DFT-r2SCAN predicts that MoTaC (space group P-3m1) has a formation energy of -0.41 eV atom⁻¹.